Computed values

Compound & Symmetry & System & Theory & Computed band gap [eV] & experiment \\
\hline
Ga4P3As & Cm & - & DFT-PBEsol & 1.32 & GaP0.75As0.25 (alloy, F-43m): band gap = 2.12 eV (300 K, indirect, single-crystal epitaxial film, optical measurement) \\
PbHgSe$_2$ & - & isolated sheet, +1.5% biaxial strain in its plane & DFT-PBEsol & 0.27 & - \\